Relaxed structures from a DFT study of the aqueous equilibrium [Ga(C10H13N2O8)(H2O)] ⇌ [Ga(C10H12N2O8)]⁻ + H2O + H⁺; ligand, in any protonation state: ethylenediaminetetraacetate

They can include metastable forms and fragments. Learned potentials proposed many of the starting structures.

A dissolved species (10 C, 1 Ga, 15 H, 2 N and 9 O atoms, singlet), relaxed in B3LYP-D4 in a continuum of water:
37
pbc="F F F"
Ga -0.52 -0.973 0.375
O 0.853 -0.91 1.764
C 0.796 0.081 2.592
O 1.605 0.258 3.505
C -0.368 1.06 2.431
N -1.157 0.862 1.187
C -2.595 0.666 1.464
C -2.876 -0.787 1.863
O -2.004 -1.661 1.478
O -3.906 -1.066 2.481
C -0.864 1.876 0.143
C 0.533 1.655 -0.412
N 0.754 0.265 -0.948
C 2.222 0.066 -0.95
C 2.759 -1.246 -1.476
O 2.181 -2.321 -1.51
O 4.012 -1.107 -1.879
C 0.178 0.119 -2.309
C -1.27 -0.354 -2.296
O -1.702 -0.867 -1.193
O -1.946 -0.268 -3.324
H 0.02 2.088 2.485
H -1.018 0.913 3.305
H -3.167 0.857 0.545
H -2.958 1.351 2.242
H -0.922 2.892 0.562
H -1.629 1.793 -0.638
H 0.735 2.386 -1.209
H 1.276 1.823 0.377
H 2.586 0.138 0.087
H 2.706 0.875 -1.52
H 0.733 -0.648 -2.865
H 0.255 1.06 -2.874
O 0.064 -2.823 -0.085
H -0.613 -3.319 -0.577
H 0.865 -2.76 -0.68
H 4.382 -1.974 -2.139

A dissolved species (10 C, 1 Ga, 13 H, 2 N and 8 O atoms, singlet), relaxed in B3LYP-D4 in a continuum of water:
34
pbc="F F F"
Ga -1.11 0.177 0.415
O 0.033 0.825 2.081
C 0.978 1.57 1.815
O 1.745 2.102 2.724
C 1.333 1.934 0.4
N 0.465 1.247 -0.581
C -0.324 2.21 -1.382
C -1.553 2.694 -0.596
O -1.989 1.901 0.339
O -2.085 3.763 -0.884
C 1.201 0.207 -1.355
C 1.392 -1.039 -0.489
N 0.073 -1.534 -0.009
C 0.087 -2.241 1.289
C -1.248 -2.052 2.024
O -1.947 -1.003 1.698
O -1.59 -2.85 2.893
C -0.661 -2.301 -1.05
C -1.795 -1.522 -1.71
O -2.108 -0.388 -1.178
O -2.368 -2.004 -2.689
H 1.243 3.027 0.309
H 2.393 1.69 0.236
H 0.279 3.07 -1.701
H -0.702 1.701 -2.28
H 0.615 -0.024 -2.253
H 2.179 0.588 -1.682
H 2.011 -0.809 0.388
H 1.91 -1.817 -1.068
H 0.866 -1.803 1.93
H 0.3 -3.313 1.172
H 0.031 -2.65 -1.83
H -1.116 -3.194 -0.598
H 1.464 1.837 3.624

A dissolved species (10 C, 1 Ga, 15 H, 2 N and 9 O atoms, singlet), relaxed in B3LYP-D4 in a continuum of water:
37
pbc="F F F"
Ga -0.847 -0.397 -0.694
O 1.952 -0.526 -2.89
C 2.577 0.232 -2.165
O 3.734 0.76 -2.529
C 2.162 0.744 -0.803
N 1.237 -0.093 -0.003
C 1.789 -1.452 0.227
C 0.71 -2.515 0.394
O -0.481 -2.195 0.013
O 1.015 -3.623 0.838
C 1.045 0.641 1.297
C -0.213 0.23 2.045
N -1.399 0.41 1.171
C -1.727 1.838 0.923
C -1.315 2.34 -0.462
O -0.918 1.455 -1.316
O -1.401 3.544 -0.713
C -2.584 -0.373 1.576
C -3.407 -0.783 0.35
O -2.776 -0.801 -0.779
O -4.59 -1.105 0.484
H 3.08 0.938 -0.227
H 1.683 1.717 -0.988
H 2.456 -1.463 1.101
H 2.379 -1.765 -0.644
H 1.925 0.481 1.936
H 1.004 1.713 1.066
H -0.303 0.845 2.953
H -0.174 -0.821 2.357
H -1.266 2.481 1.686
H -2.815 1.983 0.993
H -3.213 0.177 2.289
H -2.251 -1.303 2.059
O -0.588 -0.99 -2.58
H -0.81 -1.928 -2.711
H 0.38 -0.888 -2.809
H 3.952 0.493 -3.444

A dissolved species (10 C, 1 Ga, 15 H, 2 N and 9 O atoms, singlet), relaxed in B3LYP-D4 in a continuum of water:
37
pbc="F F F"
Ga -0.841 -0.415 -0.68
O 1.978 -0.687 -2.835
C 2.568 0.158 -2.178
O 3.681 0.732 -2.602
C 2.153 0.722 -0.837
N 1.248 -0.102 -0.004
C 1.812 -1.452 0.26
C 0.751 -2.542 0.339
O -0.436 -2.23 -0.059
O 1.067 -3.664 0.742
C 1.056 0.656 1.281
C -0.169 0.206 2.058
N -1.378 0.353 1.209
C -1.759 1.773 0.988
C -1.375 2.31 -0.391
O -0.96 1.451 -1.263
O -1.499 3.515 -0.621
C -2.53 -0.473 1.625
C -3.373 -0.869 0.408
O -2.769 -0.84 -0.735
O -4.545 -1.221 0.561
H 3.072 0.952 -0.276
H 1.656 1.68 -1.054
H 2.404 -1.455 1.186
H 2.484 -1.746 -0.557
H 1.955 0.543 1.905
H 0.97 1.72 1.027
H -0.259 0.816 2.97
H -0.091 -0.844 2.365
H -1.314 2.418 1.758
H -2.85 1.878 1.068
H -3.154 0.04 2.37
H -2.159 -1.407 2.072
O -0.603 -1 -2.576
H 0.369 -0.958 -2.798
H -1.061 -0.436 -3.222
H 3.901 0.42 -3.502

A dissolved species with 12 outer waters (10 C, 1 Ga, 39 H, 2 N and 21 O atoms, singlet), relaxed in B3LYP-D4 in a continuum of water:
73
pbc="F F F"
Ga -0.466 -0.02 1.179
O 2.025 -0.602 -1.224
C 2.501 0.496 -0.926
O 3.133 1.262 -1.767
C 2.421 1.121 0.45
N 1.679 0.389 1.505
C 2.305 -0.919 1.82
C 1.302 -1.968 2.275
O 0.054 -1.696 2.098
O 1.717 -3.028 2.756
C 1.674 1.284 2.714
C 0.559 0.96 3.694
N -0.752 1.015 2.997
C -1.155 2.398 2.635
C -0.935 2.739 1.164
O -0.663 1.76 0.368
O -1.052 3.913 0.798
C -1.837 0.282 3.682
C -2.841 -0.262 2.665
O -2.388 -0.408 1.458
O -3.982 -0.563 3.011
H 3.457 1.309 0.781
H 1.95 2.103 0.312
H 3.087 -0.808 2.585
H 2.776 -1.329 0.918
H 2.646 1.214 3.223
H 1.568 2.317 2.361
H 0.588 1.686 4.52
H 0.676 -0.042 4.125
H -0.625 3.134 3.256
H -2.23 2.528 2.822
H -2.35 0.91 4.424
H -1.41 -0.586 4.203
O -0.506 -0.862 -0.577
H -0.992 -1.749 -0.657
H 0.408 -0.963 -0.931
H 3.058 0.939 -2.777
O -1.727 -3.822 1.743
H -1.194 -3.027 1.962
H -1.119 -4.555 1.985
O -1.071 -2.484 -3.549
H -0.113 -2.265 -3.579
H -1.222 -2.863 -2.662
O -3.882 -1.13 -0.72
H -4.833 -1.184 -0.542
H -3.462 -0.818 0.117
O -1.893 -3.041 -0.846
H -1.847 -3.461 0.053
H -2.755 -2.568 -0.862
O 2.408 4.169 -1.844
H 2.581 3.214 -1.791
H 1.426 4.256 -1.838
O -0.362 4.505 -1.822
H -0.616 4.335 -0.884
H -0.695 3.711 -2.283
O 0.357 -5.439 2.646
H 0.828 -5.971 1.986
H 0.865 -4.596 2.704
O -2.669 -0.233 -3.094
H -3.142 -0.501 -2.275
H -2.092 -1.004 -3.306
O -0.986 1.812 -2.451
H -1.612 1.075 -2.671
H -0.807 1.735 -1.491
O 1.662 -1.81 -3.68
H 2.207 -2.605 -3.79
H 1.86 -1.48 -2.775
O 2.861 0.668 -4.182
H 2.503 -0.247 -4.218
H 2.079 1.251 -4.392
O 0.731 2.264 -4.523
H 0.197 2.073 -5.309
H 0.135 2.078 -3.754

A dissolved species with 12 outer waters (10 C, 1 Ga, 37 H, 2 N and 20 O atoms, singlet), relaxed in B3LYP-D4 in a continuum of water:
70
pbc="F F F"
Ga 0.512 0.963 0.569
O 1.92 1 2.046
C 3.078 1.317 1.704
O 4.032 1.471 2.543
C 3.408 1.541 0.249
N 2.242 1.3 -0.633
C 1.849 2.522 -1.37
C 1.05 3.468 -0.463
O 0.412 2.903 0.526
O 1.007 4.671 -0.697
C 2.388 0.066 -1.455
C 2.127 -1.166 -0.59
N 0.771 -1.071 0.018
C 0.592 -1.773 1.306
C -0.449 -1.055 2.169
O -0.645 0.198 1.937
O -1.036 -1.678 3.065
C -0.313 -1.407 -0.939
C -1.221 -0.234 -1.265
O -0.895 0.919 -0.826
O -2.246 -0.442 -1.946
H 3.768 2.575 0.146
H 4.248 0.883 -0.019
H 2.718 3.049 -1.787
H 1.185 2.24 -2.2
H 1.662 0.121 -2.276
H 3.395 0.011 -1.893
H 2.86 -1.24 0.224
H 2.213 -2.076 -1.202
H 1.536 -1.745 1.868
H 0.304 -2.824 1.168
H 0.111 -1.761 -1.889
H -0.933 -2.221 -0.545
H 3.7 1.332 3.562
O -4.237 -1.124 0.031
H -3.666 -0.888 -0.726
H -5.061 -1.441 -0.369
O -1.321 0.118 5.193
H -1.296 -0.547 4.468
H -1.283 -0.401 6.011
O 3.241 1.135 4.867
H 2.284 1.446 4.94
H 3.745 1.662 5.507
O -1.593 1.921 -4.985
H -2.034 1.755 -5.832
H -2.317 1.898 -4.311
O -0.462 -2.682 -4.5
H 0.275 -3.209 -4.156
H -1.225 -2.888 -3.902
O -2.626 -3.054 -2.862
H -2.39 -3.622 -2.091
H -2.573 -2.136 -2.516
O 0.075 3.853 3.125
H 0.6 4.659 3.243
H 0.205 3.601 2.185
O -1.974 -4.632 -0.659
H -2.286 -4.118 0.13
H -1.01 -4.668 -0.567
O 0.374 0.015 -4.383
H 0.011 -0.897 -4.416
H -0.371 0.615 -4.604
O -3.01 -3.186 1.42
H -3.441 -2.427 0.958
H -2.373 -2.781 2.036
O 0.747 1.972 5.049
H 0.032 1.294 5.068
H 0.506 2.606 4.333
O -3.462 1.786 -2.97
H -3.091 0.977 -2.541
H -4.344 1.528 -3.277

A dissolved species with 12 outer waters (10 C, 1 Ga, 39 H, 2 N and 21 O atoms, singlet), relaxed in B3LYP-D4 in a continuum of water:
73
pbc="F F F"
Ga 0.648 0.323 0.758
O 0.131 1.24 -2.435
C 0.3 2.397 -2.078
O -0.375 3.426 -2.533
C 1.324 2.8 -1.043
N 1.99 1.665 -0.366
C 2.772 0.823 -1.312
C 2.473 -0.662 -1.198
O 1.636 -1.027 -0.288
O 3.05 -1.444 -1.961
C 2.891 2.232 0.689
C 3.315 1.169 1.687
N 2.113 0.57 2.313
C 2.32 -0.787 2.856
C 1.004 -1.561 2.823
O 0.087 -1.07 2.058
O 0.856 -2.593 3.485
C 1.482 1.476 3.305
C 0.306 2.275 2.753
O -0.186 1.879 1.619
O -0.147 3.22 3.395
H 0.813 3.411 -0.287
H 2.073 3.447 -1.533
H 3.85 0.954 -1.135
H 2.586 1.122 -2.349
H 3.778 2.675 0.213
H 2.355 3.046 1.192
H 3.879 0.368 1.194
H 3.967 1.62 2.449
H 2.723 -0.767 3.878
H 3.033 -1.327 2.216
H 2.224 2.172 3.722
H 1.082 0.887 4.142
O -0.996 -0.107 -0.231
H -1.162 3.135 -3.116
H -1.618 -0.766 0.205
H -1.578 0.54 -0.706
O -2.523 2.643 -3.735
H -3.137 3.376 -3.894
H -2.842 2.199 -2.907
O -2.707 2.704 0.973
H -2.883 3.621 1.227
H -1.768 2.518 1.22
O -1.26 -3.816 1.867
H -0.666 -3.451 2.554
H -0.709 -3.772 1.046
O -2.746 -1.775 0.817
H -2.272 -2.515 1.283
H -3.237 -2.197 0.096
O 0.203 -3.451 -0.438
H -0.441 -3.251 -1.158
H 0.693 -2.611 -0.314
O 2.388 -4.145 -2.056
H 2.692 -3.208 -2.039
H 1.636 -4.126 -1.425
O -1.517 -0.506 -3.793
H -1.002 0.195 -3.338
H -2.389 -0.113 -3.948
O -2.941 1.412 -1.357
H -3.709 0.827 -1.264
H -2.977 2.016 -0.572
O -1.496 -2.93 -2.559
H -1.556 -2.022 -2.954
H -2.404 -3.263 -2.522
O -3.941 0.431 2.115
H -3.588 -0.327 1.601
H -3.567 1.233 1.692
O -1.895 -0.057 3.972
H -1.237 -0.377 3.33
H -2.669 0.165 3.41
O 0.493 -4.192 -4.155
H 1.225 -4.203 -3.499
H -0.252 -3.794 -3.657

A dissolved species (10 C, 1 Ga, 13 H, 2 N and 8 O atoms, singlet), relaxed in B3LYP-D4 in a continuum of water:
34
pbc="F F F"
Ga -1.05 -0.111 0.568
O -1.909 -1.817 0.865
C -1.313 -2.838 0.322
O -1.677 -4.001 0.485
C -0.068 -2.535 -0.525
N -0.092 -1.141 -1.019
C -0.969 -0.988 -2.211
C -2.077 0.047 -2.037
O -2.228 0.547 -0.856
O -2.778 0.346 -3.006
C 1.238 -0.5 -1.208
C 1.118 1.013 -1.018
N 0.551 1.306 0.329
C 1.552 1.151 1.406
C 1.285 -0.067 2.246
O 2.178 -0.307 3.164
O 0.29 -0.774 2.073
C -0.194 2.579 0.456
C -1.303 2.456 1.514
O -1.743 1.256 1.753
O -1.745 3.464 2.06
H 0.009 -3.261 -1.346
H 0.802 -2.668 0.134
H -0.372 -0.716 -3.092
H -1.46 -1.945 -2.435
H 1.933 -0.93 -0.476
H 1.633 -0.717 -2.211
H 0.448 1.449 -1.769
H 2.105 1.484 -1.133
H 2.571 1.078 0.998
H 1.542 2.02 2.08
H 0.468 3.42 0.704
H -0.689 2.799 -0.5
H 1.946 -1.103 3.684

A dissolved species (10 C, 1 Ga, 15 H, 2 N and 9 O atoms, singlet), relaxed in B3LYP-D4 in a continuum of water:
37
pbc="F F F"
Ga 0.519 0.792 0.68
O 1.314 1.407 -0.998
C 2.137 0.599 -1.582
O 2.698 0.847 -2.651
C 2.444 -0.719 -0.869
N 1.553 -1.001 0.287
C 2.312 -1.269 1.525
C 2.749 0.043 2.186
O 2.068 1.095 1.866
O 3.678 0.042 2.996
C 0.502 -2.003 -0.021
C -0.518 -1.401 -0.972
N -1.146 -0.137 -0.449
C -2.197 -0.442 0.555
C -1.67 -0.47 1.984
O -0.51 0.058 2.185
O -2.37 -0.95 2.878
C -1.703 0.556 -1.634
C -2.45 1.851 -1.406
O -2.283 2.649 -0.496
O -3.323 2.063 -2.377
H 3.483 -0.646 -0.52
H 2.404 -1.54 -1.599
H 1.657 -1.783 2.244
H 3.185 -1.911 1.339
H 0.041 -2.318 0.923
H 0.943 -2.896 -0.491
H -1.309 -2.135 -1.184
H -0.037 -1.158 -1.928
H -2.965 0.344 0.541
H -2.696 -1.395 0.327
H -0.875 0.809 -2.313
H -2.376 -0.125 -2.179
O -0.153 2.641 0.999
H -1.007 2.753 0.491
H -3.74 2.941 -2.272
H -0.358 2.81 1.934

A dissolved species (10 C, 1 Ga, 15 H, 2 N and 9 O atoms, singlet), relaxed in B3LYP-D4 in a continuum of water:
37
pbc="F F F"
Ga 0.014 -1.112 0.338
O -0.486 -4.203 -2.133
C -0.321 -3.112 -1.584
O -0.001 -2.967 -0.34
C -0.539 -1.818 -2.377
N 0.159 -0.691 -1.725
C 1.611 -0.676 -2.043
C 2.514 -0.631 -0.811
O 1.953 -0.83 0.336
O 3.723 -0.438 -0.959
C -0.484 0.633 -1.914
C -0.023 1.584 -0.824
N -0.321 1.074 0.559
C 0.553 1.839 1.478
C 0.409 1.562 2.957
O -0.043 0.552 3.474
O 0.879 2.572 3.67
C -1.76 1.248 0.886
C -2.589 -0.007 0.647
O -3.819 0.062 0.703
O -1.942 -1.101 0.422
H -0.217 -1.951 -3.42
H -1.62 -1.62 -2.374
H 1.855 0.172 -2.7
H 1.876 -1.594 -2.587
H -1.572 0.493 -1.894
H -0.22 1.056 -2.896
H 1.06 1.742 -0.893
H -0.503 2.565 -0.959
H 1.603 1.619 1.23
H 0.402 2.92 1.325
H -2.194 2.081 0.314
H -1.88 1.489 1.951
O 0.103 -1.743 2.231
H 0.945 -2.171 2.461
H 0.016 -0.949 2.828
H 0.855 2.352 4.623

A dissolved species with 12 outer waters (10 C, 1 Ga, 39 H, 2 N and 21 O atoms, singlet), relaxed in B3LYP-D4 in a continuum of water:
73
pbc="F F F"
Ga -0.211 0.102 -1.019
O -0.899 -2.993 -3.479
C -0.636 -1.909 -2.947
O -0.37 -1.766 -1.693
C -0.654 -0.625 -3.776
N 0.145 0.417 -3.104
C 1.602 0.213 -3.314
C 2.4 0.213 -2.017
O 1.74 0.217 -0.921
O 3.642 0.188 -2.054
C -0.282 1.808 -3.395
C 0.191 2.732 -2.284
N -0.351 2.308 -0.954
C 0.458 2.955 0.105
C 0.091 2.546 1.515
O -0.857 1.798 1.759
O 0.884 3.037 2.418
C -1.795 2.646 -0.843
C -2.689 1.425 -0.704
O -3.888 1.588 -0.443
O -2.156 0.271 -0.897
H -0.301 -0.825 -4.797
H -1.702 -0.295 -3.833
H 2.01 0.981 -3.986
H 1.78 -0.76 -3.794
H -1.376 1.816 -3.473
H 0.129 2.148 -4.357
H 1.287 2.734 -2.221
H -0.123 3.765 -2.497
H 1.513 2.696 -0.049
H 0.377 4.054 0.032
H -2.13 3.183 -1.742
H -1.982 3.312 0.007
O -0.174 -0.619 0.828
H 0.744 -0.896 1.154
H -0.51 0.053 1.455
H 0.724 2.591 3.367
O 0.665 1.892 4.635
H 0.838 0.932 4.44
H -0.243 1.924 5.03
O -2.779 0.668 3.414
H -3.576 0.52 2.846
H -2.131 1.127 2.842
O 1.074 -0.758 4.13
H 1.511 -1.03 3.297
H 0.16 -1.125 4.056
O 1.638 -3.333 -0.388
H 1.192 -4.187 -0.175
H 0.957 -2.821 -0.868
O 4.431 -0.335 0.609
H 4.211 -0.097 -0.322
H 4.644 0.509 1.036
O 0.262 -5.686 0.047
H -0.432 -5.528 -0.642
H -0.215 -5.679 0.891
O -1.532 -5.198 -1.962
H -2.431 -5.033 -1.639
H -1.289 -4.384 -2.468
O -1.51 -1.699 3.897
H -1.549 -2.214 3.077
H -2.012 -0.868 3.698
O -4.896 0.211 1.726
H -4.971 -0.737 1.536
H -4.584 0.615 0.883
O -1.888 1.963 5.661
H -1.977 1.402 6.447
H -2.369 1.484 4.946
O 2.139 -1.563 1.605
H 2.029 -2.315 0.966
H 2.932 -1.071 1.282
O 5.001 0.158 -4.478
H 4.516 0.196 -3.622
H 5.551 0.955 -4.483

A dissolved species with 12 outer waters (10 C, 1 Ga, 37 H, 2 N and 20 O atoms, singlet), relaxed in B3LYP-D4 in a continuum of water:
70
pbc="F F F"
Ga -0.09 1.073 -0.697
O -1.02 -0.612 -0.378
C -0.471 -1.639 -0.929
O -0.875 -2.799 -0.755
C 0.761 -1.396 -1.805
N 0.776 -0.007 -2.306
C -0.119 0.169 -3.479
C -1.241 1.176 -3.254
O -1.327 1.716 -2.092
O -2.016 1.43 -4.187
C 2.126 0.584 -2.525
C 2.06 2.103 -2.363
N 1.52 2.444 -1.018
C 2.525 2.277 0.057
C 2.23 1.085 0.932
O 3.072 0.841 1.866
O 1.207 0.398 0.742
C 0.818 3.742 -0.913
C -0.258 3.686 0.18
O -0.733 2.502 0.457
O -0.645 4.714 0.726
H 0.79 -2.13 -2.621
H 1.638 -1.561 -1.163
H 0.459 0.493 -4.355
H -0.589 -0.789 -3.739
H 2.814 0.143 -1.793
H 2.499 0.333 -3.528
H 1.395 2.544 -3.116
H 3.061 2.537 -2.501
H 3.536 2.16 -0.359
H 2.55 3.163 0.709
H 1.511 4.571 -0.712
H 0.3 3.946 -1.861
H 2.779 -0.01 2.481
O -2.549 -0.649 -5.911
H -2.292 0.149 -5.39
H -1.759 -0.879 -6.422
O -0.564 1.914 3.22
H -0.493 0.936 3.327
H -0.683 2.071 2.262
O -1.906 -2.785 3.359
H -2.631 -2.724 4
H -2.349 -2.858 2.476
O -3.062 -2.99 0.888
H -2.296 -2.943 0.265
H -3.452 -3.866 0.745
O -2.972 -2.24 -3.653
H -2.284 -2.938 -3.577
H -2.787 -1.757 -4.49
O -0.148 -0.744 3.826
H -0.788 -1.469 3.613
H -0.166 -0.642 4.812
O -1.111 -4.267 -3.102
H -0.895 -3.85 -2.238
H -0.286 -4.23 -3.608
O 2.116 1.432 6.44
H 2.97 0.975 6.444
H 2.076 1.898 5.564
O -0.029 -0.26 6.505
H 0.197 -1.032 7.046
H 0.775 0.321 6.53
O -5.487 -3.209 -3.221
H -5.738 -3.737 -3.993
H -4.578 -2.875 -3.428
O 2.403 -1.085 3.253
H 2.867 -1.071 4.106
H 1.423 -0.998 3.469
O 1.895 2.731 4.046
H 2.531 2.334 3.431
H 1.006 2.452 3.701

A dissolved species with 12 outer waters (10 C, 1 Ga, 39 H, 2 N and 21 O atoms, singlet), relaxed in B3LYP-D4 in a continuum of water:
73
pbc="F F F"
Ga 0.873 0.179 -0.406
O 1.636 -1.574 -0.914
C 2.601 -1.556 -1.76
O 2.961 -2.549 -2.408
C 3.281 -0.206 -1.983
N 2.851 0.772 -0.961
C 3.655 0.689 0.284
C 2.814 0.612 1.556
O 1.571 0.284 1.424
O 3.345 0.824 2.65
C 2.726 2.157 -1.477
C 1.83 2.972 -0.562
N 0.481 2.349 -0.337
C -0.039 2.915 0.931
C -1.269 2.248 1.506
O -1.398 2.537 2.787
O -2.043 1.547 0.879
C -0.422 2.622 -1.483
C -0.299 1.571 -2.575
O 0.216 0.444 -2.24
O -0.722 1.819 -3.713
H 4.373 -0.332 -1.997
H 2.971 0.149 -2.976
H 4.257 -0.231 0.269
H 4.351 1.536 0.36
H 2.325 2.107 -2.496
H 3.712 2.642 -1.531
H 2.309 3.086 0.418
H 1.7 3.983 -0.975
H 0.749 2.847 1.688
H -0.267 3.988 0.798
H -1.463 2.581 -1.139
H -0.236 3.621 -1.902
O -0.745 -0.817 0.101
H -2.078 1.947 3.247
H -1.221 -0.717 0.975
H -0.646 -1.815 -0.009
O -3.307 -3.286 1.045
H -3.904 -2.891 0.364
H -2.47 -3.462 0.566
O -0.286 0.145 5.26
H 0.355 0.874 5.083
H 0.011 -0.559 4.635
O -4.841 -2.108 -0.932
H -4.11 -1.563 -1.328
H -5.479 -1.465 -0.589
O 1.646 2.014 4.539
H 2.226 2.295 5.263
H 2.239 1.545 3.909
O 0.497 -1.631 3.255
H -0.429 -1.639 2.919
H 0.94 -0.985 2.668
O 0.362 -3.947 -2.543
H 1.256 -3.548 -2.524
H -0.192 -3.323 -3.07
O -2.047 -1.246 2.331
H -2.526 -0.642 2.935
H -2.662 -1.941 1.986
O -1.396 -2.237 -3.844
H -1.998 -2.759 -4.395
H -0.99 -1.569 -4.458
O -0.269 -0.307 -5.376
H -0.724 -0.146 -6.216
H -0.446 0.496 -4.822
O -2.671 0.744 4.169
H -1.841 0.531 4.684
H -3.373 0.906 4.818
O -0.711 -3.443 -0.106
H -0.311 -3.686 -0.987
H -0.116 -3.821 0.559
O -2.762 -0.706 -1.954
H -2.101 -0.622 -1.239
H -2.307 -1.251 -2.637

A dissolved species (10 C, 1 Ga, 14 H, 2 N and 9 O atoms, charge -1, singlet), relaxed in B3LYP-D4 in a continuum of water:
36
pbc="F F F"
Ga -0.699 -0.829 -0.346
O 3.73 -2.613 1.312
C 2.556 -2.307 1.024
O 1.581 -3.127 1.052
C 2.341 -0.854 0.571
N 1.025 -0.207 0.844
C 0.632 -0.341 2.27
C -0.873 -0.471 2.469
O -1.578 -0.716 1.418
O -1.344 -0.372 3.606
C 1.174 1.24 0.472
C -0.161 1.94 0.274
N -0.94 1.234 -0.772
C -0.399 1.452 -2.137
C 0.398 0.268 -2.685
O 1.015 0.402 -3.746
O 0.36 -0.829 -2.008
C -2.4 1.444 -0.715
C -3.138 0.209 -1.245
O -2.482 -0.903 -1.209
O -4.303 0.314 -1.639
H 2.504 -0.83 -0.517
H 3.133 -0.251 1.039
H 1.067 -1.257 2.691
H 1.007 0.505 2.864
H 1.763 1.285 -0.453
H 1.754 1.757 1.251
H 0.019 2.987 -0.016
H -0.752 1.95 1.198
H -1.227 1.62 -2.839
H 0.235 2.349 -2.164
H -2.704 1.573 0.334
H -2.708 2.339 -1.274
O -0.523 -2.779 -0.199
H -0.431 -3.22 -1.06
H 0.368 -2.961 0.335

A dissolved species (10 C, 1 Ga, 14 H, 2 N and 9 O atoms, charge -1, singlet), relaxed in B3LYP-D4 in a continuum of water:
36
pbc="F F F"
Ga 1.094 0.373 -0.236
O 1.579 -1.557 -0.239
C 0.761 -2.424 -0.721
O 0.988 -3.638 -0.769
C -0.548 -1.893 -1.297
N -0.812 -0.476 -0.945
C -1.505 0.262 -2.037
C -0.974 0.108 -3.464
O 0.303 0.164 -3.707
O -1.79 -0.025 -4.375
C -1.691 -0.387 0.266
C -0.943 -0.711 1.549
N 0.201 0.219 1.707
C -0.227 1.585 2.095
C -0.235 2.58 0.937
O -0.741 3.695 1.108
O 0.32 2.202 -0.161
C 1.292 -0.279 2.566
C 2.633 0.314 2.119
O 2.691 0.735 0.901
O 3.585 0.338 2.907
H -1.376 -2.541 -0.975
H -0.457 -2.003 -2.386
H -1.475 1.334 -1.792
H -2.559 -0.049 -2.069
H -2.096 0.632 0.31
H -2.544 -1.072 0.147
H -1.634 -0.625 2.401
H -0.558 -1.738 1.54
H -1.224 1.565 2.557
H 0.468 1.99 2.844
H 1.371 -1.369 2.455
H 1.114 -0.054 3.627
O 1.888 0.703 -1.933
H 0.989 0.406 -2.89
H 2.115 1.639 -2.041

A dissolved species with 12 outer waters (10 C, 1 Ga, 36 H, 2 N and 20 O atoms, charge -1, singlet), relaxed in B3LYP-D4 in a continuum of water:
69
pbc="F F F"
Ga -0.003 0.947 0.099
O -0.229 2.793 0.77
C 0.237 3.749 0.051
O 0.173 4.944 0.371
C 0.923 3.371 -1.257
N 0.765 1.941 -1.619
C 2.063 1.269 -1.822
C 2.685 0.857 -0.484
O 3.872 0.514 -0.452
O 1.906 0.847 0.548
C -0.245 1.731 -2.693
C -1.656 1.83 -2.113
N -1.817 0.852 -1.004
C -1.971 -0.541 -1.494
C -0.704 -1.37 -1.349
O 0.236 -0.891 -0.628
O -0.637 -2.477 -1.912
C -2.829 1.194 0.014
C -2.431 0.615 1.376
O -1.174 0.383 1.57
O -3.295 0.403 2.235
H 0.54 4.019 -2.057
H 1.99 3.608 -1.131
H 1.909 0.343 -2.393
H 2.773 1.897 -2.378
H -0.12 2.475 -3.493
H -0.074 0.74 -3.132
H -2.396 1.643 -2.905
H -1.843 2.834 -1.712
H -2.292 -0.55 -2.545
H -2.748 -1.06 -0.915
H -3.831 0.839 -0.261
H -2.872 2.286 0.132
O -1.324 5.397 2.665
H -0.782 5.252 1.854
H -1.399 6.359 2.743
O 5.364 -0.18 1.847
H 4.871 0.07 1.035
H 5.535 -1.143 1.742
O 2.089 -2.508 2.341
H 2.365 -1.633 2.7
H 2.5 -2.53 1.447
O 1.849 -3.638 -1.998
H 0.953 -3.22 -1.962
H 2.153 -3.502 -2.908
O -2.492 -3.491 0.82
H -3.295 -2.953 0.984
H -1.798 -3.081 1.386
O -0.636 -2.248 2.486
H 0.339 -2.376 2.377
H -0.79 -1.312 2.254
O -2.759 -3.53 -3.354
H -2.587 -3.294 -4.277
H -2.012 -3.129 -2.853
O 5.634 -2.953 1.434
H 6.411 -3.191 0.907
H 4.883 -2.942 0.796
O 2.873 0.068 3.076
H 2.473 0.421 2.253
H 3.821 -0.024 2.823
O -5.836 1.598 2.045
H -5.702 2.531 2.268
H -4.938 1.202 2.089
O -4.778 -1.87 1.266
H -4.387 -1.07 1.669
H -5.383 -2.216 1.939
O 3.423 -2.48 -0.114
H 2.878 -2.872 -0.843
H 3.579 -1.55 -0.355
